First-principles data

According to HSE06 ΔSCF on r²SCAN geometries, a Ga atom (neighbours O at 1.88, 1.88, 1.97 and 2.02 Å; H at 1.79 Å; nearest metal Zn at 2.94 Å; 1.53 Å from the defect) at an O vacancy holding one H (charge +1; as H on metal; the missing O was bonded to 2 In and 1 Ga; nearest metals Ga at 1.5 Å, In at 2.2 Å, In at 2.7 Å, Ga at 3.5 Å and Ga at 3.6 Å) in amorphous InGaZnO4 cooled from the melt at 270 K/ps (remark: not checked against measurements; a learned potential made the glass; without the cell's charged background, about 0.2 eV higher per unit of positive charge) has a gallium 2p core-level binding energy minus its mean value in the film without defects of 0.33 eV.